## 2×1-reconstructed Ge(100) with each dimer atom terminated by one H, reaction Ge-H* + GaMe3 → Ge-Me* + GaHMe2 (ligand's swap with surface hydrogen), in-plane supercell area 1.28 nm²
rev-vdW-DF2//r2SCAN+rVV10 results
remark: not checked against measurements
Ea (relative to the adsorbed state): 1.08 eV
ΔE‡ measured from the infinitely separated reactants: 0.63 eV
barrier for the back reaction of the adsorbed products: 1.02 eV
overall energy barrier including desorption (largest rise from any state to a later one): 1.08 eV

## β-Si3N4(0001) terminated with 6.0 NH2/nm² and 6.0 NH/nm², etch step (*N)SiF3 + HCl(g) + H2O(g) → *NH + H2O(g) + SiClF3(g) (HCl breaking the last Si-N back bond, with H2O as the proton's relay; once the site has reacted with 2 HF; the site also has a dative bond), 1.50 nm² slab cell
rev-vdW-DF2//r2SCAN+rVV10 results
remark: r2SCAN+rVV10 missed its lab check on barriers; a higher saddle may lie on the way; other bonds change too; the reference surface relaxed to a lower form; the saddle covers only a later part of the step
activation energy Ea, referenced to the adsorbed state: 1.31 eV
relative energy of the transition state, with the separated reactants as zero: -0.28 eV
overall barrier including desorption (largest rise from any state to a later one): 1.52 eV

## α-cristobalite SiO2(101) surface with 4.9 single silanol groups/nm², reaction Al-O-H* + ZrCl4 → Al-O-ZrCl3* + HCl (next cycle's ligand exchange; following O-H* + AlMe3 → O-AlMe2* + CH4 and then O-AlMe2* + H2O → O-AlMe(OH)* + CH4 and then O-AlMe(OH)* + H2O → O-Al(OH)2* + CH4; the grafted Al is bonded to one O and one OH of the surface), A_cell = 1.63 nm²
r2SCAN+rVV10 results
remark: this method missed its lab check on barriers; the starting surface has a lower form
forward barrier from the adsorbed state: 1.07 eV
energy of the activated complex with the isolated reactants taken as zero: -0.72 eV
transition-state energy relative to the adsorbed products: 0.23 eV
overall energy barrier including desorption (largest rise from any state to a subsequent one): 1.30 eV

## Si(111) with a full layer of H, one on each top Si atom, etch step (*Si)2SiF2 + HF(g) + NH3(g) → (*Si)SiF3 + *SiH + NH3(g) (HF breaking the Si-Si back bond, with NH3 as the proton's relay; once the site has reacted with 1 HF), 1.15 nm² slab cell
ωB97M-V//r2SCAN+rVV10 with a CCSD(T) cluster correction results
remark: r2SCAN+rVV10 missed its lab check on barriers
activation energy Ea, referenced to the adsorbed state: 0.77 eV

## GaAs (111)A (clean, 2x2 reconstruction), reaction Sb(CH3)3(g) → Sb(CH3)2* + CH3* (dissociative adsorption; Sb(CH3)2 goes to the Ga atom and CH3 to the As atom) at two bonded surface atoms (bare Ga and bare As), in-plane supercell area 1.66 nm²
HSE06-D3(BJ)//r2SCAN+rVV10 results
remark: r2SCAN+rVV10 missed its lab check on barriers; a structure isn't fully relaxed
Ea (relative to the adsorbed state): 2.74 eV
ΔE‡ measured from the infinitely separated reactants: 1.67 eV
reverse reaction barrier: 2.17 eV

## fluorinated β-Ga2O3 (010) surface with an F coverage of 11.6 nm⁻², ligand transfer F* + B(OCH3)3 → OCH3* + BF(OCH3)2, which hands OCH3 to a top Ga atom (originally bonded to 3 F and 2 O), 1.37 nm² slab cell
r2SCAN+rVV10 results
remark: this method missed its lab check on barriers; a higher saddle may lie on the way; a lower path may exist; the saddle may be that of another motion; the surface is metastable, as it has a lower form
activation energy Ea, referenced to the adsorbed state: 1.61 eV
relative energy of the transition state, with the separated reactants as zero: -0.46 eV
ETS − E_products(ads): 0.10 eV
overall barrier including desorption (largest rise from any state to a later one): 1.93 eV

## clean TaC(100), etch step HF(g) → F (on 1 Ta) + H (on 1 C) (HF breaking its H-F bond), 1.29 nm² slab cell
rev-vdW-DF2//r2SCAN+rVV10 results
remark: not checked against measurements
activation energy Ea, referenced to the adsorbed state: 0.06 eV
relative energy of the transition state, with the separated reactants as zero: -0.37 eV
Ea,rev: 0.82 eV

## otherwise bare Si0.5Ge0.5(001)-2×1 surface, biaxially strained by −2.0% to match the in-plane lattice of Si, reaction GaCH3* → Ga* + CH3* (decomposition of an adsorbed fragment; the group's CH3 moves to a surface Ge atom that is bonded to its site) bridging neighbouring atoms of two dimers in one row (Si and Si), in-plane supercell area 2.36 nm²
r2SCAN+rVV10 results
remark: this method missed its lab check on barriers; one random arrangement of the alloy; the reference surface relaxed to a lower form
forward reaction barrier, Ea,fwd: 1.07 eV
reverse reaction barrier: 1.61 eV

## amorphous SiO2 with one OH group to six Si (modelled as Si36O75H6), reaction Si-OH + CH3OH → Si-OCH3 + H2O of one molecule with one Si-OH bond, mean over 3 typical bonds
PBE0-D3(BJ) on r2SCAN+rVV10 geometries results
remark: barely checked against measurements; the glass is a bond-switching model; probably about 0.2 eV too low, to judge by coupled cluster on molecules; at some sites a higher saddle may lie on the way; at some sites it includes the molecule's move from another atom, where it may react more easily
activation energy Ea from the lowest-energy pre-reaction state at the bond: 1.50 eV

## hydroxylated wurtzite ZnO(0001) with 5.6×10¹⁴ cm⁻² bridging OH groups, reaction O-SnCl3* + H2O → O-SnCl2(OH)* + HCl (co-reactant's ligand exchange; following O-H* + SnCl4 → O-SnCl3* + HCl; the grafted Sn is bonded to one O and one OH of the surface), in-plane supercell area 1.08 nm²
rev-vdW-DF2//r2SCAN+rVV10 results
remark: r2SCAN+rVV10 missed its lab check on barriers; a higher saddle may lie on the way; the barrier may be largely the molecule's release from another site; the polar slab has an unscreened field; the saddle may be that of another motion
Ea (relative to the adsorbed state): 1.46 eV
ΔE‡ measured from the infinitely separated reactants: 0.16 eV
backward barrier from an intermediate: 0.13 eV
overall energy barrier including desorption (largest rise from any state to a later one): 1.89 eV

## hydroxylated m-HfO2(-111) with 2.3 terminal and 2.3 bridging OH per nm², reaction O-H* + InCl3 → O-InCl2* + HCl (first ligand exchange), A_cell = 1.31 nm²
HSE06-D3(BJ)//r2SCAN+rVV10 results
remark: r2SCAN+rVV10 missed its lab check on barriers; no saddle was found
forward barrier from the adsorbed state: 2.17 eV

## bare bixbyite Y2O3(111), ligand transfer O* + NbCl5 → O-NbCl4* + Cl*, which hands Cl to a top Y atom (originally bonded to 5 O), 1.94 nm² cell
RPBE//r2SCAN+rVV10 results
remark: not checked against measurements; a higher saddle may lie on the way; the ligand ends on another atom
activation energy Ea, referenced to the adsorbed state: 1.46 eV
relative energy of the transition state, with the separated reactants as zero: -0.83 eV
Ea,rev: 1.87 eV

## silicon-rich hydrogenated amorphous silicon nitride (SiN:H) with 13% H (modelled as Si52N56H16), reaction Si-N + HBr → Si-Br + H-N of one molecule with one Si-N bond, at one 1.78 Å bond picked for a low transition state, with the attacked Si bonded to 3 N and 1 Si, and the leaving N to 3 Si at angles of 103° and 113° to the bond
r2SCAN+rVV10 results
remark: barely checked against measurements; the glass is a bond-switching model; probably about 0.2 eV too low, to judge by coupled cluster on molecules; next to no barrier is left with zero-point energy; the attacked bond doesn't fully break
activation energy Ea from the lowest-energy pre-reaction state at the bond: 0.06 eV

## clean InP(110), reaction N2H4 → NHNH2* + H* (dissociative adsorption), in-plane supercell area 1.47 nm²
rev-vdW-DF2//r2SCAN+rVV10 results
remark: r2SCAN+rVV10 missed its lab check on barriers
Ea (relative to the adsorbed state): 1.48 eV
ΔE‡ measured from the infinitely separated reactants: 0.28 eV
reverse reaction barrier: 0.82 eV

## (110) ZnF2 surface, ligand transfer F* + SiHCl(CH3)2 → H* + SiFCl(CH3)2, which hands H to a top Zn atom (originally bonded to 5 F), 1.65 nm² slab cell
rev-vdW-DF2//r2SCAN+rVV10 results
remark: r2SCAN+rVV10 missed its lab check on barriers; a lower path may exist; the barrier may be largely the molecule's release from another site
activation energy Ea, referenced to the adsorbed state: 1.26 eV
relative energy of the transition state, with the separated reactants as zero: 0.31 eV
ETS − E_products(ads): 1.44 eV

## α-Al2O3(0001), hydroxylated, 15.3 bridging OH groups/nm², reaction O-AlMe2* + N2O → O-AlMe(OMe)* + N2 (oxidant's insertion; following O-H* + AlMe3 → O-AlMe2* + CH4; the grafted Al is bonded to one O and one OH of the surface), in-plane supercell area 1.37 nm²
ωB97M-V//r2SCAN+rVV10 results
remark: not checked against measurements
Ea (relative to the adsorbed state): 1.95 eV
ΔE‡ measured from the infinitely separated reactants: 1.57 eV
barrier for the back reaction of the adsorbed products: 5.57 eV
overall energy barrier including desorption (largest rise from any state to a later one): 1.95 eV